Within r2SCAN on r2SCAN+rVV10 geometries, a Si atom (in SiH; bonded to H, and to 4 W of the surface) of the adsorbed product of the step SiH2* → SiH* + H* (earlier: SiH4 dissociates at its bond to H, then the fragment gives H to the face) on pristine tungsten (110) substrate (adsorbate coverage of 0.88 per nm²) (remark: the product may have lower forms) is found to have a Bader charge of Si (ground state) of 0.35 e, a Bader charge of Si (with the core hole, counting its charge) of -0.41 e and an adsorbate's gain of Bader electrons with the core hole (which overstates the charge transfer) of 1.42.
A Si atom (bonded to 2 H and 2 N, and to O of the surface) of intact adsorbed SiH2(NHtBu)2 on pristine (-111) facet of m-HfO2 (adsorbate coverage of 0.76 per nm²) was studied in r2SCAN on r2SCAN+rVV10 geometries (remark: at best metastable, as a reacted form is lower), where its Bader charge of Si (ground state) equals 2.92 e, its Bader charge of Si (with the core hole, counting its charge) equals 2.51 e and its adsorbate's gain of Bader electrons with the core hole (which overstates the charge transfer) equals 0.32.